{"formula": "YAuBi2", "sg": "C2/m", "case": "point defect In_Au, 1 of 8 replaced", "xc": "BEEF-vdW", "N(E) within ~0.4 eV of EF [states/eV per atom]": 0.439}
{"formula": "CaTa26C27", "sg": "Fm-3m", "xc": "PBEsol", "N(E) within ~0.4 eV of EF [states/eV per atom]": 0.293}
{"formula": "Zr5Ge3N", "sg": "P63/mcm", "case": "B substituting for N, 1 in 4", "xc": "optB88-vdW", "N(E) within ~0.4 eV of EF [states/eV per atom]": 0.497}
{"formula": "Mo2Ir3Co3", "sg": "P-6m2", "xc": "HISS", "remark": "doubtful: the cells may be in different spin or electronic states, so their differences needn't come from the stated change", "N(E) within ~0.4 eV of EF [states/eV per atom]": 0.321, "spin polarization near the Fermi level [%]": 12.43, "largest on-site spin moment [μB]": 1.982}
{"formula": "HfIrCoIn", "sg": "F-43m", "case": "point defect Rh_Co, 1 of 8 replaced", "xc": "PBEsol", "N(E) within ~0.4 eV of EF [states/eV per atom]": 0.467, "spin polarization near the Fermi level [%]": 19.10, "net μ_spin per cell [μB]": 7.975, "largest on-site spin moment [μB]": 1.157}
{"formula": "rhombohedral Sb", "sg": "R-3m", "case": "Pt substituting for Sb, 1 in 32", "xc": "HISS", "N(E) within ~0.4 eV of EF [states/eV per atom]": 0.243}
{"formula": "SrMg4Pd2", "sg": "P42/mnm", "case": "neutral Pd vacancy, 28-atom cell", "xc": "PBEsol", "N(E) within ~0.4 eV of EF [states/eV per atom]": 0.448}
{"formula": "MnFe3Se4", "sg": "P-42m", "xc": "PBEsol", "N(E) within ~0.4 eV of EF [states/eV per atom]": 0.968, "spin polarization near the Fermi level [%]": -27.66, "largest on-site spin moment [μB]": 2.285}
{"formula": "Ca2Nb3O8", "sg": "C2/m", "case": "neutral point defect V_Nb (site 2 of 2), 26-atom supercell", "xc": "PBEsol", "remark": "doubtful: a missing or small moment may come from starting with too little spin, or none", "N(E) within ~0.4 eV of EF [states/eV per atom]": 0.112}
{"formula": "Po", "sg": "Pm-3m", "xc": "WC", "N(E) within ~0.4 eV of EF [states/eV per atom]": 0.581, "G_Hill [GPa]": 11.71, "Hill-averaged Young's modulus [GPa]": 32.69, "single-crystal elastic constant C11 [GPa]": 115.8, "single-crystal elastic constant C12 [GPa]": 20.87, "single-crystal elastic constant C44 [GPa]": 2.00}
{"formula": "SnHfNb2S8", "sg": "P2/m", "xc": "r2SCAN+D3(BJ)-ATM", "N(E) within ~0.4 eV of EF [states/eV per atom]": 0.419}
{"formula": "MgInAl", "sg": "I4mm", "case": "neutral Al vacancy, 27-atom cell", "xc": "r2SCAN+D3(BJ)", "N(E) within ~0.4 eV of EF [states/eV per atom]": 0.399}
{"formula": "RuGa", "sg": "P4/mmm", "case": "neutral Ru vacancy, under -1.5% of biaxial strain in the (001) plane, 32-atom cell", "xc": "LAK", "N(E) within ~0.4 eV of EF [states/eV per atom]": 0.697}
{"formula": "La8Ag2Al", "sg": "C2/m", "xc": "OFR2", "N(E) within ~0.4 eV of EF [states/eV per atom]": 1.117}
{"formula": "Pt5Se6Te4", "sg": "P-1", "case": "Br substituting for Se (site 2 of 3), 1 in 12", "xc": "HSE06", "N(E) within ~0.4 eV of EF [states/eV per atom]": 0.279}
{"formula": "Au4Ga3Sn3", "sg": "P3m1", "case": "neutral Ga-on-Au antisite (site 2 of 4), 40-atom cell", "xc": "r2SCAN", "N(E) within ~0.4 eV of EF [states/eV per atom]": 0.323}